Computed values

r2SCAN run on EuH₆MgRu [F4̄3m, No. 216] finished: Js = 0.92 T